{"compound": "iron cobalt boride FeCoB", "space_group": "No. 46", "method": "DFT (PBEsol)", "N(E) within ~0.2 eV of EF [states/eV per atom]": 0.739, "spin polarization ratio near the Fermi energy [%]": -24.52, "largest local magnetic moment (spin contribution) [μB]": 1.943}
{"compound": "(100) nickel monosilicide surface", "space_group": "No. 59", "system": "7.4 Å thick layer", "method": "DFT (PBEsol)", "N(E) within ~0.2 eV of EF [states/eV per atom]": 0.444}
{"compound": "WGeSi", "space_group": "I4mm", "system": "(100) surface, 8.1 Å film", "method": "r2SCAN meta-GGA", "N(E) within ~0.2 eV of EF [states/eV per atom]": 0.510}
{"compound": "(10-10) NiAs-type SnCu surface", "space_group": "No. 194", "system": "3.6 Å thick layer", "method": "DFT (PBEsol)", "N(E) within ~0.2 eV of EF [states/eV per atom]": 0.513}